Simulation summary

At the DFT (r2SCAN) level, Pd10InHgSe2 (I4/mmm) (+2% biaxial strain in the (001) plane, other dimensions held) shows a theoretical band gap of 0.0 eV.
According to DFT-LDA, Ba2SbGeAs (#11) (remark: doubtful) has a density of states within about 0.2 eV of the Fermi level of 0.139 states/eV per atom.
According to MACE-MPA-0 (machine-learned potential), Sr4Hf3O10 (#139) (+1% biaxial strain in the (110) plane, other dimensions held) has an energy relative to the unstrained cell of 3.020 meV/atom and a mean in-plane stress, positive in tension of 3.208 GPa.
At the DFT (r2SCAN) level, Ti2CN (#12) (+3% uniaxial strain along [100]) shows a volume of 10 Å³ per atom.